Simulation summary

Calculations on Ga(010)/ML ZrS2 with r²SCAN+rVV10 yield an unrelaxed separation energy per unit area of 0.813 J m⁻², an interlayer distance of 2.34 Å, a WF of the contact of 4.842 eV and a change in vacuum level upon adsorption of the 2D material of 0.403 eV.
Calculations on R-3m RbPrSe2(10-14) on Fd-3m Si(110) with r²SCAN+rVV10 yield a work of separation per unit area of 0.72 J m⁻², a shortest nearest-neighbour distance across the interface of 2.36 Å and a potential step due to the interface dipole of -1.53 eV.
Calculations on SbI3 on PbFI with HSE06 with r²SCAN's spin-orbit shift yield a calculated band gap E_g of PbFI of 2.774 eV and a calculated band gap E_g of SbI3 of 2.416 eV.
Calculations on Ba2TiO4(010) with a SrGa4(101) overlayer with r²SCAN+rVV10 (remark: this method failed a lab check: work of separation) yield a work of separation per unit area of 0.72 J m⁻².
Calculations on TiRh3 deposited on Si(001) with r²SCAN with HSE06 band edges (remark: this method failed its lab check) yield an n-type Schottky barrier height of 0.73 eV and a p-type Schottky barrier height of 0.39 eV.
With r²SCAN+rVV10, we obtain for Bi2Te3(0001) with a Ti2AlN(0001) overlayer (remark: this method failed a lab check: work of separation) a work of separation per unit area of 2.26 J m⁻².
Calculations on Ni2In on ZnO(10-10) with r²SCAN with HSE06 band edges (remark: this method failed its lab check) yield an n-type Schottky barrier height of 0.07 eV and a p-type Schottky barrier height of 2.43 eV.
Calculations on hexagonal ZnS(10-10) [4H polytype] with a CuAl2(101) overlayer with r²SCAN+rVV10 yield a shortest nearest-neighbour distance across the interface of 2.32 Å and a potential step due to the interface dipole of -0.24 eV.